We ran HISS on a normally bonded Si-Si pair near the interface between SiO2 and the (001) face of Si0.5Ge0.5 constrained to the Si in-plane lattice parameter (1.6 Å into the Si0.5Ge0.5 from interface 1, total charge 0, reaction: Si-Si + NH3 → Si-NH2 + H-Si) (remark: one path at one site in one model; the bonds that change differ from those named; an end point may not be fully relaxed; the start differs between HSE06 and r2SCAN; not checked against measurements) and found that its IS energy referenced to the separated reactants, neutral site and gas-phase NH3 is 0.36 eV.
When a regular Si-N bond near the interface of nitrided SiO2 on Si(001) (1.5 Å into the amorphous SiO2 from interface 1, total charge 0, reaction: Si-N + NH3 → Si-NH2 + H-N) is calculated with DFT-HSE06 (remark: one path at one site in one model; not checked against measurements), the IS energy referenced to the separated reactants, neutral site and gas-phase NH3 is 1.59 eV, the transition-state energy relative to the isolated neutral site and gas-phase NH3 is 2.37 eV and the final-state energy relative to the isolated neutral site and gas-phase NH3 is 2.05 eV.